1. Sb2STe2 [R3m], +1% biaxial strain in the (0001) plane, other dimensions held: DFT (LDA) (remark: doubtful: the k-points may have missed a band edge, or a crossing of bands) calculated electronic band gap 0.26 eV